cubic Ni4RhNb in #216, neutral Nb monovacancy (V_Nb), 24-site supercell, all Δμ = 0 relative to the elemental phases
functional: mBEEF
remark: doubtful: it includes the strain energy of another functional's geometry
formation energy: 4.6 eV

CoNi4 in I4/m, (001) surface, 6.9 Å film
functional: r²SCAN
work function φ: 4.8 eV

monoclinic VTiNb2S6O2 in #12
functional: PBEsol
formation energy from the elements: -1.3 eV per atom

tetragonal MoWTa14 in #123, neutral O at an interstitial site (O_i), supercell size: 32 atoms
functional: HSE06
density of states N(E) averaged over approximately E_F ± 0.4 eV: 0.876 states/eV per atom

chalcopyrite AgAlS2 in I-42d
functional: r²SCAN
bulk elastic modulus: 71 GPa

cubic CoIrSc2 in #225
functional: HSE06
magnetic moment per atom: 0.1 Bohr magnetons per atom

monoclinic GaCuTeS in #9
functional: MACE-MPA-0+D3(BJ) (machine-learned potential)
bulk elastic modulus: 64 GPa

tetragonal Pt7CaSb2P2 in #139
functional: r2SCAN+SOC
remark: doubtful: the average over energy may be far from the value at the Fermi level itself, and can even change the other way
density of states N(E) averaged over approximately E_F ± 0.4 eV: 0.350 states/eV per atom

Zr3Pt4Si4 in C2/m, Al substituting for Si (next to 6 Pt and 3 Zr), 1 in 12
functional: PBEsol
remark: doubtful: it relaxed to a cell whose proportions differ from the given one's by over 8%
density of states N(E) averaged over approximately E_F ± 0.4 eV: 0.345 states/eV per atom

β-MoB2 in R-3m, Pd substituting for Mo, 25% Pd
functional: r²SCAN
cell length a: 3.006 Å
cell parameter along the c axis: 21.25 Å
avg. dopant–NN distance (10 neighbors): 2.469 Å
atomic volume change ΔΩ/Ω_0: 1.319 %

ZrNbTi6Si8 in P2/m, neutral Ti vacancy (site 4 of 4), 32-atom cell, from the pure elements
functional: HSE06
remark: doubtful: it includes the strain energy of another functional's geometry
formation energy: 2.0 eV

tetragonal AlZnPt2Co2Hf2 in #115
functional: PBEsol
cell length a: 4.381 Å
cell parameter along the c axis: 6.178 Å